Calculated properties

crystal; case; theory; remark; Si 2p3/2 core-electron binding energy (CEBE) from the adsorbate-free substrate's vacuum level on a scale anchored to one measured line [eV]; ΔEB(Si 2p3/2) relative to the substrate line [eV]; Si 2p3/2 core-level shift from the substrate line (final-state part only) [eV]
bare (100)-oriented silicon surface with asymmetric dimers in a primitive (2×2) pattern; "surface Si atom (bonded to 3 Si, and to O of the adsorbate; 0.3 Å below the adsorbate-free surface's top heavy atom) beside the adsorbed product of the step MoO2Cl2 → MoO2Cl* + Cl*, surface coverage 0.85 nm⁻²"; r2SCAN ΔSCF on r2SCAN+rVV10 geometries; "its lab check passed, but had no case like this; the product may have lower forms; less sure, as electrons probably drifted into a level that the hole pulls down"; 105.08; 0.83; 0.23